Formula  Symmetry  Case  Functional  Electronic density of states near the Fermi level (within about 0.4 eV) [states/eV per atom]
A15 Ta3Au  Pm-3n  Co substituting for Au, 1 in 8  PBEsol  1.089